DFT results

## GaIrCl6 (C2, no. 5)
r²SCAN with spin–orbit coupling results
valence spin splitting: 25 meV
valence spin splitting coefficient α: 0.21 eV Å
conduction spin splitting: 31 meV

## Rb2CaP4O12 (I-4, no. 82)
r²SCAN results
volume: 15 Å³/atom

## LaInTe2 (Amm2)
r²SCAN+rVV10 results
shear modulus: 32.0 GPa
Young's modulus: 79.6 GPa
Poisson ratio: 0.24
density: 6.81 g/cm³
hydrostatic bulk modulus: 51.9 GPa
universal anisotropy index: 0.50

## BiOF (Pnma, no. 62)
r²SCAN+rVV10 results
electron mass (along a): 0.63 m_e
electron mass (along b): 1.0 m_e
electron mass (along c): 1.5 m_e

## LiLuCu2As2 (P-3m1, no. 164)
r²SCAN results
permittivity at 633 nm (ε1): 10
permittivity at 633 nm (ε2): 18

## Rb2W2O7 (P21/c)
r²SCAN with spin–orbit coupling results
valence spin splitting: 0.00 meV
valence spin splitting coefficient α: 0.00 eV Å
conduction spin splitting: 0.00 meV
conduction spin splitting coefficient α: 0.00 eV Å

## Hf2NiPt5 (Pbam, no. 55)
r²SCAN results
quadrupole coupling size (Ni): 8.71 MHz
highest NQR line (Ni): 4.36 MHz

## La3In2Ga4 (C2/m, no. 12)
r²SCAN results
bulk modulus: 65 GPa

## Tl2UGeS4 (P2/m)
r²SCAN+rVV10 results
volume: 25 Å³/atom

## Rb4LaNp3O12 (Im-3m, no. 229)
r²SCAN shifted to the HSE06 gap results
refractive index at long wavelengths: 2.01
electronic permittivity: 4.06
refractive index at 589 nm: 2.08
Abbe number: 18
onset of direct absorption at 1 per μm: 2.96 eV
calculated onset above band gap: 0.07 eV

## YbTi(PO4)2 (C2/m, no. 12)
r²SCAN+U results
electrons per atom (filled shells, Yb 5d): 0.9
band centre from the Fermi level (filled shells, Yb 5d): -5.84 eV
electrons per atom (filled shells, Yb 4f): 13.4
band centre from the Fermi level (filled shells, Yb 4f): -1.31 eV
electrons per atom (filled shells, Ti 3d): 2.0
band centre from the Fermi level (filled shells, Ti 3d): -4.36 eV

## Y3IrGa3 (C2/m, no. 12)
r²SCAN results
formation energy: -0.8 eV/atom

## YCu2Sn (P63/mmc, no. 194)
r²SCAN results
states at Fermi level with spin-orbit coupling: 0.46 per eV per atom

## Y2Ga3Al3 (Pmmm, no. 47)
r²SCAN results
colour CIELAB (L*): 86
colour CIELAB (a*): -2
colour CIELAB (b*): -1
colour CIELAB (C*): 2

## MnRh2Ir5 (I4/mmm, no. 139)
r²SCAN results
volume: 14 Å³/atom

## RbCu2H3 (Cmcm, no. 63)
r²SCAN results
distance to the next valence band: 0.00 eV